First-principles data

[r2SCAN] cubic Cr6InSi in Pm-3, neutral indium vacancy, vs. pure elements, 32 atoms/cell: energy of formation = 2.1 eV
[PBEsol] monoclinic Sn3Ge4 in Cm, neutral tin vacancy (site 1 of 6), 42-atom host supercell, Ge-rich regime (remark: doubtful: it relaxed to a cell whose proportions differ from the given one's by over 8%): energy of formation = 0.6 eV
[HSE06] Y2Cu2P3 in P-1, neutral P-on-Cu antisite (site 2 of 2), 28-atom cell, from the pure elements (remark: doubtful: it includes the strain energy of another functional's geometry): energy of formation = 2.8 eV
[r2SCAN] orthorhombic Ta2NbVO10 in Amm2, neutral oxygen vacancy (site 4 of 6), vs. pure elements, 28 atoms/cell: energy of formation = 4.8 eV
[HSE06] monoclinic MgPbSn4Se6 in P2/m, neutral selenium vacancy (site 3 of 4), vs. pure elements, 24 atoms/cell (remark: doubtful: it includes the strain energy of another functional's geometry): energy of formation = 2.3 eV
[SOGGA] rhombohedral Ti3Pd2Al2 in R-3m, neutral titanium vacancy (next to 6 Al, 6 Pd and 2 Ti), vs. pure elements, 28 atoms/cell (remark: doubtful: it includes the strain energy of another functional's geometry): energy of formation = 1.7 eV
[PET-OMat-S+D3(BJ) (machine-learned potential)] In6Al2P7Sb in R3m, neutral Sb-on-In antisite (site 4 of 6), 48-atom cell, from the pure elements: energy of formation = 1.1 eV
[PBEsol] monoclinic Pd4AuAl in C2/m, neutral interstitial hydrogen atom, vs. pure elements, 36 atoms/cell: energy of formation = 0.0 eV
[HSE06] monoclinic TiGeO4 in Cm, neutral oxygen vacancy (site 5 of 8), vs. pure elements, 36 atoms/cell: energy of formation = 5.1 eV
[HSE06] trigonal TiIrSi in P31m, neutral silicon vacancy (next to 6 Ir and 3 Ti), vs. pure elements, 27 atoms/cell (remark: doubtful: it includes the strain energy of another functional's geometry): energy of formation = 2.9 eV
[r2SCAN] tetragonal Fe2CoSnN in P4/mmm, neutral antisite nitrogen on the tin sublattice, vs. pure elements, 30 atoms/cell (remark: doubtful): energy of formation = 1.9 eV
[r²SCAN+SOC] tetragonal MgLa2Au3Ga4 in P-4m2, neutral lanthanum vacancy, vs. pure elements, 30 atoms/cell (remark: doubtful: it includes the strain energy of another functional's geometry): energy of formation = 4.3 eV
[PET-OMAD-S+D3(BJ) (machine-learned potential)] HfZr2S6 in P-3m1, neutral S vacancy (next to 3 Hf, 3 S and 1 Zr), 36-atom cell, from the pure elements: energy of formation = 0.5 eV
[MACE-MPA-0 (machine-learned potential)] hexagonal Ba2Mg2Sb2O in P63/mmc, neutral barium vacancy (3-fold site), vs. pure elements, 42 atoms/cell: energy of formation = 3.2 eV
[MACE-MPA-0 (machine-learned potential)] monoclinic ZnAl4O7 in C2/c, neutral interstitial hydrogen atom, vs. pure elements, 48 atoms/cell: energy of formation = 0.4 eV
[HSE06] orthorhombic Ti6Ir5 in Cmmm, neutral iridium vacancy (site 1 of 3), 33-atom host supercell, Ir-rich regime (remark: doubtful: it includes the strain energy of another functional's geometry): energy of formation = 2.8 eV
[PET-OMat-S (machine-learned potential)] orthorhombic ordered In0.375Ga0.625P in Pmm2, neutral phosphorus vacancy (site 4 of 6), vs. pure elements, 32 atoms/cell: energy of formation = 2.9 eV
[MS0] orthorhombic LaRu2GeN in Cmcm, neutral lanthanum vacancy, vs. pure elements, 30 atoms/cell (remark: doubtful: it includes the strain energy of another functional's geometry): energy of formation = 4.7 eV
[r²SCAN+SOC] monoclinic Mg5Sn2 in C2/c, neutral tin vacancy, 28-atom host supercell, Mg-rich regime (remark: doubtful: it includes the strain energy of another functional's geometry): energy of formation = 1.0 eV
[SevenNet-0 (machine-learned potential)] cubic Ni4AuS8 in F-43m, neutral antisite gold on the nickel sublattice, vs. pure elements, 26 atoms/cell: energy of formation = 1.7 eV
[PBEsol] orthorhombic Ta5W6Mo in Immm, neutral tungsten vacancy (next to 2 Mo and 6 Ta), vs. pure elements, 24 atoms/cell: energy of formation = 3.6 eV
[LDA] hexagonal Sc3O in P6322, neutral scandium vacancy, 24-atom host supercell, O-rich regime (remark: doubtful: it includes the strain energy of another functional's geometry): energy of formation = 0.2 eV
[HSE06] tetragonal La4CuZn in P4/mmm, neutral antisite lanthanum on the copper sublattice, vs. pure elements, 24 atoms/cell (remark: doubtful: it includes the strain energy of another functional's geometry): energy of formation = 1.1 eV
[r²SCAN+rVV10] monoclinic Hf2Ti3VN6 in Pm, neutral antisite hafnium on the titanium sublattice (site 2 of 3), vs. pure elements, 24 atoms/cell (remark: doubtful: it includes the strain energy of another functional's geometry): energy of formation = 0.1 eV